With HSE06 on r²SCAN+rVV10 geometries, we obtain for a freestanding (001)-oriented tetragonal HfO₂ (P42/nmc) thin film with a thickness of 8 cation layers (2 O removed from each face of the 25 Å² slab cell with 2 F added for each one, indexed using cell edges of 3.6, 3.6 and 5.2 Å) (remark: not checked against measurements; it may have no barrier to the lower form; only metastable; the k-mesh can miss a band edge) an electron affinity (from the bulk band edge, mean of both faces) of 3.34 eV.

Calculations on an unsupported 8-cation-layer (110) slab cleaved from ferroelectric o-ZrO₂ (Pca21) (polar c axis, 3 O replaced with F (2 F per O) on each face of a 37 Å² surface cell) with r²SCAN+rVV10 (remark: not checked against measurements; it may have no barrier to the lower form; only metastable; the k-mesh can miss a band edge) yield an electron affinity (from the bulk band edge, mean of both faces) of 5.35 eV.

With r²SCAN+rVV10, we obtain for an unsupported (211) nanosheet comprising 5 cationic layers of antipolar Pbca-Hf₀.₅Zr₀.₅O₂ (indexing basis (a, b, c) = (10.0, 5.2, 5.1) Å, interleaved Hf and Zr planes, ε∥ = +3% (biaxial), both faces bare) (remark: not checked against measurements; it may have no barrier to the lower form; only metastable; the k-mesh can miss a band edge) an electron affinity (from the bulk band edge, face with the higher vacuum level) of 2.63 eV and an electron affinity (from the bulk band edge, face with the lower vacuum level) of 2.54 eV.